compound	case	functional	remark	single stable charge state over the full range of EF in the Si gap [e]
a Si dangling bond (backed by two Si and one O) with B in place of the Si near the interface of HfO2/SiO2 on Si(001)	0.5 Å into the Si from interface 4, the lower (001) face of Si against SiO2	DFT-HSE06	one site in one model; shallow levels aren't counted	0.00